DFT results

rev-vdW-DF2 predicts that the reaction hfac* + HI* → Hhfac* + I* on Ir(111) (Hhfac: hexafluoroacetylacetone (enol), hfac: hexafluoroacetylacetonate) (remark: this method missed its lab check) has an activation barrier from the separately adsorbed reactants of 0.01 eV. PBEsol (partly with r2SCAN force constants) + T-matrix and Boltzmann transport gives lithium at an interstitial site in β-Si3N4 (charge +1, no free-carrier scattering, 1e20 defects/cm³) (remark: the same calculation in r2SCAN missed its lab check on dopants that give free carriers; the defect's scattering is probably a little low; this method makes the pure crystal's conductivity far too high; rough, as an atom is too loosely held to be harmonic) a mean phonon-defect scattering rate from the force-constant change alone (2 THz) of 0.15 ns⁻¹, a mean phonon-defect scattering rate from the force-constant change alone (3 THz) of 0.85 ns⁻¹, a mean phonon-defect scattering rate from the force-constant change alone (4 THz) of 1.5 ns⁻¹, a mean phonon-defect scattering rate from the force-constant change alone (6 THz) of 18 ns⁻¹, a mean phonon-defect scattering rate from the force-constant change alone (8 THz) of 28 ns⁻¹ and a mean phonon-defect scattering rate from the force-constant change alone (12 THz) of 29 ns⁻¹.